First-principles data

[PBEsol+U] Sb2TaVO8 [Cm] (remark: doubtful: it includes the strain energy of another functional's geometry): energy relative to the composition-weighted average of SbVO4 and SbTaO4 in their Cmc21 forms = -7.524 meV per atom